When an O atom (bonded to 3 In and 1 Ga; 2.80 Å from the defect) at an O vacancy holding two H (charge +2; as one H on metal and a hydroxyl; the missing O was bonded to 1 In and 2 Ga; nearest metals In at 1.8 Å, Ga at 1.8 Å, Ga at 2.7 Å, Ga at 2.9 Å and Ga at 3.5 Å) in amorphous In-Ga mixed oxide with a molar In-to-Ga ratio of 3:1 is calculated with r2SCAN (remark: not checked against measurements; a learned potential made the glass; without the cell's charged background, about 0.2 eV higher per unit of positive charge; with the core hole its sign may differ), the initial-state O 1s core-level shift (CLS) from the mean O binding energy in the defect-free film is 0.17 eV and the initial-state O 1s core-level shift (CLS) from the same atom's binding energy in the pristine structure is -0.05 eV.
We ran ωB97M-V/SMD//B3LYP-D4 with no outer waters on the [Ga(NH$_{3}$)(H$_{2}$O)$_{5}$]³⁺ complex in water (octahedral, spin multiplicity 1) and found that its HOMO energy is -13.101 eV, its E(LUMO) (may correspond to a diffuse state) is 0.067 eV, its ΔE$_{solv}$ (continuum model) is -1970.2 kJ/mol and its dipole moment (origin at the center of mass) is 4.71 D.
When the reaction MoHCp(CO)2* → MoH(CO)2* + (Cp)* on Mo(110) is calculated with optB88-vdW//rev-vdW-DF2 (remark: the same calculation in rev-vdW-DF2 missed its lab check; a lower path, on which other bonds change too, may exist; DFT didn't follow the whole path), the forward activation barrier from the adsorbed reactant is 2.01 eV.
We ran transition-state theory on r²SCAN+rVV10 on the reaction Al-O + HBr → Al-Br + H-O of one molecule with one Al-O bond in amorphous phase of Al$_{2}$O$_{3}$ (attack on Al bonded to 4 O, cleaving one typical 1.74 Å bond to O that links 3 Al, at 114° and 116° to that bond) (remark: not checked against measurements; a learned potential made the glass; other bonds change too; may be several orders of magnitude too high; the search is unsure in glasses with a metal; the highest of 2 saddles; the attacked bond doesn't fully break; a higher saddle may lie on the way; the search may have missed a lower form; no tunnelling or back reaction) and found that its decadic logarithm of the rate in s⁻¹, normalised per bond, with the dissolved molecules in equilibrium with 1 bar of gas at 25 °C is -42.0.
When an In atom (bonded to 6 O; 3.87 Å from the defect) at interstitial H (charge -1; as H on metal; nearest metals In at 1.8 Å, In at 2.1 Å, Zn at 2.6 Å, Ga at 3.1 Å and In at 3.2 Å) in a-InGaZnO (In:Ga:Zn = 3:1:2) is calculated with LAK on r²SCAN geometries (remark: such values missed their lab check, which had only other elements; a learned potential made the glass; usually not the lowest form at this charge), the QCC C_Q for In-115 is 63 MHz.
When the aqueous half-reaction [SnCl(H2O)5]³⁺ + 2 e⁻ ⇌ [SnCl(H2O)3]⁺ + 2 H2O is calculated with DLPNO-CCSD(T)/CBS//B3LYP-D4 plus ωB97M-V/SMD solvation with no outer waters and a literature proton hydration energy (remark: the same calculation in ωB97M-V/SMD missed its lab check; the method's mean absolute error on like measurements is 0.29 V), the standard redox potential (vs. SHE) is 1.11 V.
When the reaction Mo(CO)6 → Mo(CO)5* + CO at a full inhibitor layer of trimethoxy(phenyl)silane (bound by SiPh(OMe)3 + H* → SiC8H11O2* + CH4O; 2.1 per nm²), less one molecule per cell, on a-SiO$_{2}$ with a surface OH coverage of 4.1 per nm² (slab cell with a surface area of 1.45 nm²) is calculated with r²SCAN+rVV10 (remark: one patch of a glass that a learned potential made; the reference layer relaxed to a lower form; the slab has a lower form), the q$_{Bader}$ of the reacting O atom at the transition state is -1.50 e, the q$_{Bader}$ of the reacting Mo atom at the transition state is 1.47 e and the q$_{Bader}$ of the reacting C atom at the transition state is 1.12 e.
We ran HSE06 on the point defect Cr$_{\mathrm{Si}}$ in Si-I (charge -1, spin 3/2, about C3v symmetry, nucleus: Si with 4 Si at 2.34 to 2.36 Å, 5.86 Å from the atom with the most spin, mean of 3 alike) (remark: the isotropic part lacks core polarization) and found that its A$_{iso}$(²⁹Si) is -3.02 MHz and its ²⁹Si dipolar hyperfine coupling T (A∥ = a$_{iso}$ + 2T) is -0.25 MHz.
When the third transition state in the aqueous cleavage of the Si-Si bond of Si(OH)2-Si on an edge of a ten-atom cage cut from silicon and capped with H, as on a (100) face (a cluster model of silicon) by HF2⁻ (3 further explicit waters, etchant at 1 mol/L, associative path; at this point: 3 H transfers) is calculated with ωB97M-V/SMD//B3LYP-D4, the IAO-derived charge of the silicon center is 1.59 e and the IAO charge on the leaving Si is -0.20 e.
When gaseous GeMe3⁺ (singlet, cation of: trimethylgermanium) is calculated with ωB97X-D3(BJ), the Ge–C distance (center to ligand) is 1.906 Å and the C–Ge–C angle is 120 degrees.
When the reaction cyclo[C(CH2CH3)(SiH)CHCHCHCH]* → cyclo[C(CH2CH3)(Si)CHCHCHCH]* + H* on Ni/Si-terminated NiSi(010) (axes b < a < c) is calculated with rev-vdW-DF2, the d$_{TS}$(Si-H), breaking bond is 2.01 Å, the ν$_{imag}$ of the transition state (magnitude, slab frozen) is 85 cm⁻¹, the net Bader charge of the adsorbate at the transition state is -1.25 e and the ZPE difference between transition state and initial state is -0.09 eV.
When aqueous [Mn(NH3)4(H2O)2]²⁺ (octahedral, sextet) is calculated with B3LYP-D4/C-PCM with no outer waters, the bond distance d(O–H) for the H with the most positive atomic charge is 0.970 Å, the E$_{ZPE}$ is 516.5 kJ/mol and the coordination number of Mn is 6.
When atomic oxygen adsorbed on the Rh(211) surface at a cyclopentadienyl precoverage of 1.7 nm⁻² (lateral cell area: 1.78 nm²) is calculated with rev-vdW-DF2 (remark: the search may have missed a lower arrangement of the layer), the net Bader charge of the adsorbate is -0.74 e, the change in work function due to adsorption is 0.13 eV and the highest harmonic wavenumber of the adsorbate is 539 cm⁻¹.
When the reaction SiH3CH3(g) → SiH2CH3* + H* (dissociative adsorption; SiH2CH3 goes to the P atom and H to the Si atom) at the two atoms of one dimer (bare Si and bare P) on clean Si(001)-2×1 (2.36 nm² cell) is calculated with transition-state theory on rev-vdW-DF2//r²SCAN+rVV10 (remark: r2SCAN+rVV10 missed its lab check on barriers), the log10(k/s⁻¹) from the adsorbed state at 800 °C is 10.5.
We ran HSE06 on Ca-Ge co-doped wurtzite GaN with 25% Ca and 25% Ge on the cation sites (fully relaxed Ga$_{24}$Ca$_{12}$Ge$_{12}$N$_{48}$ supercell, one special quasi-random structure) (remark: the same calculation in r2SCAN+rVV10 missed its lab check) and found that its high-frequency relative permittivity ε$_{∞}$ perpendicular to c is 5.23 and its high-frequency dielectric constant parallel to the c axis is 5.27.
We ran harmonic transition-state theory on optB88-vdW//rev-vdW-DF2 on the surface reaction NbF$_{2}$* + H* → NbF* + HF* on the Si-terminated NbSi$_{2}$(10-12) surface (remark: the same calculation in rev-vdW-DF2 missed its lab check on barriers; the surface itself rearranges; the saddle is only one stage's, and another may be higher; DFT didn't follow the whole path; the saddle is mainly another motion than the bond's breaking) and found that its common logarithm of the rate constant of the forward reaction in s⁻¹ per site, at 200 °C and unit coverages is -3.2, its common logarithm of the rate constant of the forward reaction in s⁻¹ per site, at 300 °C and unit coverages is -0.2 and its common logarithm of the rate constant of the forward reaction in s⁻¹ per site, at 400 °C and unit coverages is 1.8.
We ran LAK on r²SCAN geometries on an O atom (bonded to 1 In, 1 Ga and 1 Zn; 3.16 Å from the defect) at interstitial H (charge +1; as a hydroxyl; nearest metals Ga at 2.4 Å, Ga at 2.7 Å, Zn at 2.7 Å, Ga at 2.8 Å and Ga at 3.2 Å) in InGaZnO$_{4}$ (amorphous) (remark: such values missed their lab check; a learned potential made the glass; includes a lasting rearrangement of the glass) and found that its ¹⁷O quadrupolar coupling constant C_Q is 4.76 MHz.
We ran harmonic transition-state theory on optB88-vdW//rev-vdW-DF2 on the reaction N2* → 2 N* on Ir(211) precovered with 11.0 F per nm² (1.09 nm² cell) (remark: the same calculation in rev-vdW-DF2 missed its lab check on clean surfaces' barriers; the barrier may be too high, as the path starts above the reactants' lowest state; the layer rearranges into a higher form than its reference, and a lower one may exist) and found that its log10 of the reactive sticking coefficient at 300 °C, neglecting site blocking by the layer is -22.9.
We ran DD-RSH-CAM on the point defect Ti$_{\mathrm{Zr}}$ in ZrO$_{2}$ [P4$_{2}$/nmc, no. 137] (remark: this charge state isn't settled) and found that its distance between Ti and its nearest neighbor O in the +2 charge state is 1.83 Å, its off-center distance of the Ti dopant, charge state +2 is 0.43 Å, its distance between Ti and its nearest neighbor O in the 0 charge state is 1.86 Å, its off-center distance of the Ti dopant, charge state 0 is 0.00 Å, its distance between Ti and its nearest neighbor O in the -1 charge state is 2.01 Å and its off-center distance of the Ti dopant, charge state -1 is 0.00 Å.
When gaseous AlCl(OH2) (name: aquachloroaluminium) is calculated with PBE0-D3(BJ)//ωB97X-D3(BJ) (remark: not checked against measurements), the first vertical ionization energy is 8.28 eV, the adiabatic IE is 7.49 eV, the adiabatic electron affinity (AEA) with the anion as a loose complex of fragments is 0.37 eV and the vertical detachment energy of the anion (weakly bound fragments) is 0.82 eV.
We ran rev-vdW-DF2 on SiHI$_{2}$* → SiHI* + I* on Si-terminated TiSi(210) (b < c < a) (remark: the path may not begin at the reactant's pose) and found that its d$_{TS}$(Si-I), breaking bond is 3.07 Å, its ν$_{imag}$ of the transition state (magnitude, slab frozen) is 91 cm⁻¹, its net Bader charge of the adsorbate at the transition state is -0.71 e and its ZPE difference between transition state and initial state is -0.01 eV.
When the Σ29 (423)[11-2] symmetric tilt grain boundary in CsCl-type IrAl is calculated with r²SCAN + Landauer transport (remark: this method missed its lab check on pure metals' clean boundaries; may not be converged), the resistance–area product (RA) is 9.15 fΩ m², the average reflection probability R is 73.9 % and the Landauer G/A is 0.08082 ×10¹⁵ S/m².
We ran PBE0-D3(BJ)//ωB97X-D3(BJ) on gaseous Ru(O)H (name: hydridooxoruthenium) (remark: not checked against measurements) and found that its first vertical ionization energy is 9.20 eV and its vertical EA is 1.22 eV.
When an O atom (bonded to 3 Ga at 1.90 to 2.05 Å) in Ga$_{2}$O$_{3}$ (amorphous) (defect-free quenched configuration #3) is calculated with r²SCAN with semicore states (remark: such values missed their lab check; a learned potential made the glass), the ¹⁷O quadrupolar coupling constant C_Q is 3.48 MHz.
When one Ca atom on free-standing pristine monolayer InSe is calculated with r²SCAN+rVV10 (remark: this method missed its lab check; may not be converged), the energy at the penetration transition state, referenced to the free atom is -0.77 eV and the transition-state energy of through-layer migration, bulk calcium as reference is 1.47 eV.
When a 4-atom manganese nucleus on the surface of monolayer WSe$_{2}$ (most stable configuration found, no reaction with the surface) is calculated with r²SCAN+rVV10 (remark: this method missed its lab check), the cluster binding energy per atom vs. separated adatoms on the surface (positive = bound) is 0.90 eV, the adatom detachment energy (one atom, final state an isolated adatom) is 1.29 eV, the cohesive energy per atom of the adsorbed cluster, including its bonding to the surface, vs. free atoms (positive = bound) is 1.42 eV and the energy required to break up into separate 2- and 2-atom clusters on the surface is 1.84 eV.
We ran RPBE on rescaled r²SCAN geometries on a freestanding (100) thin film (t = 1.86 nm) of Au [Fm-3m, no. 225] (9 monolayers) (remark: this method missed its lab check on elements' work functions) and found that its workfunction ϕ is 4.92 eV.
We ran LDA on Hf$_{0.5}$Zr$_{0.5}$O$_{2}$:Fe (Pca2₁, 6.25% cation-site substitution, 1.56% of O sites vacant for charge balance) (σ = 0, one Hf$_{15}$Zr$_{15}$Fe$_{2}$O$_{63}$ SQS supercell, coherent polarization reversal with polar/spacer layer exchange) (remark: not checked against measurements) and found that its energy difference between the reversed and initial states at fixed dopant positions is 13.8 meV per formula unit and its spontaneous polarization P$_{s}$ (half the switched charge along c) is 52.1 μC cm⁻².
When the reaction O-H* + MoO2Cl2 → O-MoO2Cl* + HCl at a full inhibitor layer of ethanol (bound by EtOH + OH* → C2H5O* + H2O; 4.7 per nm²), less one molecule per cell, on amorphous Ta2O5 with 4.7 OH per nm² (1.27 nm² cell, gas at 10 Pa) is calculated with transition-state theory on ωB97M-V//r²SCAN+rVV10 (remark: not checked against measurements; from a constrained structure, not a true saddle; one patch of a glass that a learned potential made; the products lie above the transition state; the slab has a lower form; with estimated vibrations), the log10 of the rate constant from the adsorbed state in s⁻¹ at 400 °C is 9.0.
We ran r²SCAN+rVV10 on HfCl4 adsorbed on a full inhibitor layer of 3-hexyne (bound by hexyne → C6H9* + ½ H2; 3.2 per nm²) on bare Ru(0001) (1.57 nm² cell) and found that its shortest Hf–H distance between the molecule and an inhibitor (Hf in the molecule, H in the inhibitor) is 2.84 Å, its precursor Hf height relative to the top of the undisturbed layer (highest heavy atom) is 2.5 Å and its Bader net charge of the adsorbate is -0.01 e.
We ran r²SCAN+rVV10//rev-vdW-DF2 on the reaction RhCl(PF3)2* + Al* → Rh(PF3)2* + AlCl* on Al/Rh-terminated RhAl(110) (remark: this method puts whole depositions too far uphill) and found that its reaction energy E$_{rxn}$, non-interacting separate adsorbates is -1.73 eV.
When B migration by the interstitial mechanism in diamond-cubic Ge [Fd-3m] (path: the lowest for long-range travel, charge +1) is calculated with r2SCAN (remark: a rival form or path lies close; it may have changed its form; this method missed its lab check), the E$_{m}$ at -2% biaxial (001) in-plane strain, most favourable orientation is 0.619 eV.